| Crystal | Space group | System | Functional | Result | observed |
|---|---|---|---|---|---|
| Ga4Al2N5P | Cm | - | hybrid DFT (HSE06) | calculated energy band gap 1.01 eV | - |
| delafossite YCuO2 | R-3m | - | DFT-PBEsol | cell parameter a 3.514 Å; lattice parameter c 16.89 Å; theoretical density 5.087 g/cm³; avg. NN distance rNN 1.917 Å | a = 3.533, c = 17.136 Å (delafossite) |
| BaNbB4 | P6/mmm | lattice fixed to that of CaNbB4 | HSE03 | calculated energy band gap 0.00 eV | - |
| In4AlP3As2 | Imm2 | - | r2SCAN50 | calculated energy band gap 3.30 eV | - |